BEEF-vdW on rescaled rev-vdW-DF2 geometries gives the Ta_Si defect 0.4 Å beneath the Sc-terminated (010) surface of ScSi (axes c < a < b) (remark: the same calculation in rev-vdW-DF2 missed its lab check on pure metals; reference state: run without spin, though it may be magnetic) a segregation energy relative to the equivalent site 5.4 Å below the surface (negative if this site is favored) of -0.22 eV.